DFT results

TaCo$_{2}$ (Fd$\bar{3}$m), -1% biaxial strain in the (111) plane by GGA-PBEsol (remark: doubtful) -> (111) out-of-plane strain 0.730 %